DFT results

fluorite-type copper dialuminide (Fm3̄m) was studied in DFT (r2SCAN), where its plasma frequency equals 8.20 eV, its rms Fermi velocity equals 12.2 ×10⁵ m/s and its resistivity times mean free path equals 9.17 ×10⁻¹⁶ Ω m². Within DFT (r2SCAN), Ge₃Ni₄PY₂ (P4mm) is found to have a colour CIELAB (L*) of 71, a colour CIELAB (a*) of 1, a colour CIELAB (b*) of 2 and a colour CIELAB (C*) of 2. Ni2GeSe3 (Imm2) was studied in DFT (r2SCAN), where its volume equals 20.4 Å³/atom. HfMn4In (F-43m) was studied in DFT (r2SCAN), where its states at Fermi level with spin-orbit coupling equals 0.76 per eV per atom.